Within DFT-r2SCAN, CaNiCuSi [P6_3mc, No. 186] is found to have a basal-plane ρ_e-ph at 300 K of 6.137 uOhm cm, a ρ_ph(300 K) along c of 72.01 uOhm cm, an electron-phonon coupling strength λ of 0.234 and an electron mean free path at 300 K of 15.35 nm.

Within SevenNet-0 (machine-learned potential), TaVCo6 [Cmmm, No. 65] is found to have an arithmetic mean of the Voigt and Reuss shear moduli of 61.50 GPa, a Young's modulus (Voigt–Reuss–Hill average) of 168.8 GPa, a Hill-averaged Poisson ratio of 0.372, a speed of sound (longitudinal, polycrystalline) of 5.355 km/s, a v_t (polycrystal) of 2.414 km/s and a Debye temperature derived from elastic moduli of 358.9 K.

Within DFT (LDA), ordered ZnSe0.75Te0.25 [Pmm2, No. 25] (+5.4% shear deformation between [100] and [001]) is found to have a calculated minimum direct band gap of 0.998 eV.

Rb2HfBr6 [I4/m] was studied in DFT-r2SCAN, where its c33 equals 14.50 GPa, its c44 equals 5.32 GPa, its Hill-averaged Poisson ratio equals 0.319, its speed of sound (longitudinal, polycrystalline) equals 2.060 km/s, its v_t (polycrystal) equals 1.062 km/s and its Debye temperature derived from elastic moduli equals 108.7 K.

Within PET-MAD-S 1.6 (machine-learned potential), BaMgF4 [Cmc2_1, No. 36] is found to have a formation enthalpy of -4.1 eV per atom.

ZnSn2C3N6 [C2/m] (at 16 GPa) was studied in PET-MAD-S 1.6 (machine-learned potential), where its lowest ω_opt(Γ) (< 0 if imaginary) equals -169.6 cm^-1.

Mg3Y2Sc [P4/mmm, No. 123] was studied in rSCAN, where its N(E) within ~0.2 eV of E_F equals 1.173 states/eV per atom.

ZnN6 [P21/c] (+1.5% uniaxial strain along [010]) was studied in rVV10 (remark: without LO-TO splitting), where its highest-frequency Γ mode without LO–TO splitting equals 2175 cm^-1.